| compound | system | functional | remark | isotropic ¹¹B hyperfine coupling a [MHz] | axial ¹¹B hyperfine coupling b (A∥ = a + 2b) [MHz] |
|---|---|---|---|---|---|
| c-boron nitride | S_N–V_B, charge -1, spin 1/2, about C3v symmetry, nucleus: B with 4 N at 1.51 to 1.60 Å, 3.52 Å from the atom with the most spin, mean of 3 alike | HSE06 | in a test radical the isotropic part was over 25% off the all-electron value | 0.00 | 1.46 |